First-principles data

intermetallic Sr8CuAu2 (C2/m) | r2SCAN | plasma frequency ω_p: 2.33 eV | v_F,rms: 3.27 ×10⁵ m/s | resistivity–mean free path product (ρλ): 31.5 ×10⁻¹⁶ Ω m² | lowest plasma frequency ω_p: 1.96 eV | maximum Drude plasma frequency: 2.80 eV | ρλ product along the best axis: 23.0 ×10⁻¹⁶ Ω m²
intermetallic NaBaIr (R-3m) | r2SCAN | total DOS at the Fermi energy calculated with SOC: 0.62 per eV per atom